First-principles data

formula, symmetry, case, functional, 3B (3 × bulk modulus) [GPa]
HfO2, P21/c, "baddeleyite structure, axes a < b < c, β = 100°, in hydrostatic tension", r2SCAN, 589